First-principles data

According to rev-vdW-DF2, the reaction Al(hfac)Cl* → AlCl* + hfac* on Al/Cu-terminated θ-CuAl2(101) (hfac: hexafluoroacetylacetonate) (remark: this method missed its lab check; the saddle has no imaginary mode on a rigid slab) has an Ea from the adsorbed reactant of 1.45 eV. According to rev-vdW-DF2, cleavage of AlBrI2* into AlI2* + Br* on a D0₂₃ ZrAl3(110) slab terminated by Al (remark: this method missed its lab check) has an Ea from the adsorbed reactant of 0.02 eV and an energy of the activated complex relative to the reactant in the gas phase of -2.55 eV. According to rev-vdW-DF2, the splitting of surface-bound SiH2I2 into surface-bound SiHI2 and one hydrogen adatom on the Si termination of C54-TiSi2(111) precovered with N(CH3)2 at an areal density of 3.7 nm⁻² (1.36 nm² cell) (remark: this method missed its lab check on clean surfaces' barriers; it may split as it lands) has an Ea from the adsorbed reactant of 1.01 eV. According to r2SCAN+rVV10//rev-vdW-DF2, the reaction Al(CH3)3* → Al(CH3)2* + CH3* on Al/Ni-terminated NiAl(110) precovered with 3.0 Me-amd per nm² (1.64 nm² cell, Me-amd: N,N'-dimethylacetamidinate) (remark: the same calculation in rev-vdW-DF2 missed its lab check on clean surfaces' barriers; the saddle has no imaginary mode on a rigid slab) has an Ea from the adsorbed reactant of 0.76 eV, an ETS − E(separately adsorbed products) of 1.23 eV and an energy of the activated complex relative to the reactant in the gas phase of 0.25 eV. At the r2SCAN+rVV10//rev-vdW-DF2 level, the reaction Mo((CH3)3CN)2* → Mo((CH3)3CN)* + (CH3)3CN* on Mo/N-terminated β-Mo2N(001) (remark: the same calculation in rev-vdW-DF2 missed its lab check; the program warned about an electronic state) shows an Ea from the adsorbed reactant of 1.86 eV. According to RPBE//rev-vdW-DF2, the dissociation of adsorbed Ta(CH3)2(NH)Cl to adsorbed Ta(CH3)(NH)Cl and CH3 on N-terminated ε-TaN(10-11) has an Ea from the adsorbed reactant of 0.63 eV. According to optB88-vdW//rev-vdW-DF2, the reaction AlCl3* → AlCl2* + Cl* on Al/Ir-terminated IrAl(110) precovered with 7.8 Cl per nm² (1.02 nm² cell) (remark: the same calculation in rev-vdW-DF2 missed its lab check on clean surfaces' barriers; an adsorbed state may be short-lived; it may split as it lands; the layer rearranges into a higher form than its reference, and a lower one may exist; only an estimate, as no saddle converged; the reactant is unbound in this method, so this means little) has an Ea from the adsorbed reactant of 0.44 eV. According to r2SCAN+rVV10//rev-vdW-DF2, the reaction (CH3)3CNH2* → CH3C(CH2)(CH3)NH2* + H* on Ru(0001) precovered with 1.9 (MeCp) per nm² (1.59 nm² cell) (remark: the same calculation in rev-vdW-DF2 missed its lab check on clean surfaces' barriers) has an Ea from the adsorbed reactant of 0.70 eV. At the r2SCAN+rVV10//rev-vdW-DF2 level, the dissociation of adsorbed Co(CO)3(NO) into adsorbed Co(CO)2(NO) and CO on the Co/Si-terminated CoSi(100) surface bearing 6.8 Cl atoms per nm² (1.17 nm² cell) (remark: the same calculation in rev-vdW-DF2 missed its lab check on clean surfaces' barriers; the surface itself rearranges; a bond is so stretched that an adsorbate may be little more than its pieces; the layer rearranges into a higher form than its reference, and a lower one may exist; the slab's lower magnetic state isn't used) shows an Ea from the adsorbed reactant of 1.40 eV. According to rev-vdW-DF2, the reaction MoO2Cl2* → MoO2Cl* + Cl* on Si-terminated Mo3Si(110) precovered with 17.7 Mo per nm² (1.35 nm² cell) (remark: this method missed its lab check on clean surfaces' barriers; an adsorbed state may be short-lived; it may split as it lands) has an Ea from the adsorbed reactant of 0.06 eV. At the RPBE//rev-vdW-DF2 level, the decomposition of adsorbed SiH2F2 to adsorbed SiHF2 and adsorbed H on silicon-terminated HfSi(210) (indexed with b < c < a) (remark: the top lies below the separated reactants or products) shows an Ea from the adsorbed reactant of 0.32 eV and an energy of the activated complex relative to the reactant in the gas phase of -0.37 eV. At the RPBE//rev-vdW-DF2 level, the reaction Rh(EtCp)(cod)* → Rh(cyclo[C(CHCH3)CHCHCHCH])(cod)* + H* on Rh(111) precovered with 7.6 O per nm² (1.57 nm² cell, cod: 1,5-cyclooctadiene) (remark: includes a transfer of charge that depends on the cell, and is probably overstated; the layer has a lower arrangement that the search missed; the layer rearranges into a higher form than its reference, and a lower one may exist; the search may have missed a lower arrangement of the layer; the reactant is unbound in this method, so this means little) shows an Ea from the adsorbed reactant of 2.00 eV. According to RPBE//rev-vdW-DF2, the reaction cyclo[C(CCH3)CHCHCHCH]* → cyclo[C(CCH2)CHCHCHCH]* + H* on Co/Si-terminated CoSi2(110) (remark: the surface itself rearranges) has an Ea from the adsorbed reactant of 0.97 eV. At the r2SCAN+rVV10//rev-vdW-DF2 level, the reaction Al(C2H5)3* → Al(C2H5)2* + C2H5* on Al-terminated γ-TiAl(110) precovered with 2.9 CH3CH(CH3)O per nm² (1.37 nm² cell) (remark: the same calculation in rev-vdW-DF2 missed its lab check on clean surfaces' barriers; it may split as it lands; the saddle has no imaginary mode on a rigid slab; the slab's lower magnetic state isn't used) shows an Ea from the adsorbed reactant of 0.07 eV. According to r2SCAN+rVV10//rev-vdW-DF2, the reaction Al(acac)Cl* → Al(acac)* + Cl* on Al/Cu-terminated η2-CuAl(001) (axes b < c < a) (acac: acetylacetonate) (remark: the same calculation in rev-vdW-DF2 missed its lab check) has an Ea from the adsorbed reactant of 0.89 eV. At the optB88-vdW//rev-vdW-DF2 level, the reaction Ni(CH2CHCH2)(Cp)* → Ni(CH2CHCH)(Cp)* + H* on Al-terminated Ni2Al3(10-11) (remark: the same calculation in rev-vdW-DF2 missed its lab check; the barrier may be too low, as DFT didn't follow the whole path) shows an Ea from the adsorbed reactant of 0.56 eV and an energy of the activated complex relative to the reactant in the gas phase of -0.70 eV. At the RPBE//rev-vdW-DF2 level, SiH3CH3* dissociation into SiH2CH3* and H* on the Si-terminated (112) surface of tetragonal MoSi2 with 6.5 preadsorbed Br atoms per nm² (1.24 nm² cell) (remark: the surface itself rearranges; the layer has a lower arrangement that the search missed; the layer rearranges into a higher form than its reference, and a lower one may exist; the reactant is unbound in this method, so this means little) shows an Ea from the adsorbed reactant of 1.91 eV. At the optB88-vdW//rev-vdW-DF2 level, the reaction Ru(dmbd)(CO)2* → Ru(CO)2* + dmbd* on Al/Ru-terminated RuAl(110) (dmbd: 2,3-dimethylbutadiene) (remark: the same calculation in rev-vdW-DF2 missed its lab check; the saddle is mainly another motion than the bond's breaking) shows an Ea from the adsorbed reactant of 1.06 eV. At the RPBE//rev-vdW-DF2 level, H transfer to the surface (SiHCl3* → SiCl3* + H*) on the Si-terminated TaSi2(10-12) slab with a preadsorbed Cl layer of 7.9 atoms nm⁻² (1.53 nm² cell) (remark: the surface itself rearranges; the layer rearranges into a lower form than its reference; counts from the reactant's rearranged layer; the top may be too high, as its layer is in a higher form than the reactant's; may include a further rebuilding of the surface; the reactant is unbound in this method, so this means little) shows an Ea from the adsorbed reactant of 2.59 eV. According to r2SCAN+rVV10//rev-vdW-DF2, the decomposition of adsorbed CCHCHCHC to adsorbed CCHCCHC and adsorbed H on silicon-terminated TiSi(210) (indexed with b < c < a) (remark: the same calculation in rev-vdW-DF2 missed its lab check) has an Ea from the adsorbed reactant of 1.21 eV. According to r2SCAN+rVV10//rev-vdW-DF2, the reaction Mo(PhEt)2* → Mo(cyclo[C(CHCH3)CHCHCHCHCH])(PhEt)* + H* on Mo(110) precovered with 4.6 NH per nm² (1.75 nm² cell, PhEt: ethylbenzene) (remark: the same calculation in rev-vdW-DF2 missed its lab check on clean surfaces' barriers; the barrier may be far too high, as the path may not begin at the reactant's lowest pose) has an Ea from the adsorbed reactant of 0.37 eV. At the rev-vdW-DF2 level, the reaction Rh(CH2CHCH2)(CO)2* → Rh(CH2CHCH2)(CO)* + CO* on Si-terminated MnP-type RhSi(011) (axes b < a < c) precovered with 12.6 Si per nm² (1.58 nm² cell) (remark: this method missed its lab check on clean surfaces' barriers; an adsorbed state may be short-lived; the barrier may be too high, as the path starts above the reactants' lowest state; the search may have missed a lower arrangement of the layer) shows an Ea from the adsorbed reactant of 0.92 eV. According to RPBE//rev-vdW-DF2, Si2Cl6 decomposition (Si2Cl6* → 2 SiCl3*) on Ni/Si-terminated NiSi(111) predosed with 1.7 CH2CHCH2 per nm² (1.16 nm² cell) (remark: the layer rearranges into a higher form than its reference, and a lower one may exist; DFT didn't follow the whole path; the reactant is unbound in this method, so this means little) has an Ea from the adsorbed reactant of 2.14 eV. According to r2SCAN+rVV10//rev-vdW-DF2, the decomposition of surface-bound CHCCHCHCHO to surface-bound CHCCHCHCO and hydrogen adatom on Pt(111) (remark: the same calculation in rev-vdW-DF2 missed its lab check) has an Ea from the adsorbed reactant of 0.49 eV and an energy of the activated complex relative to the reactant in the gas phase of -3.49 eV.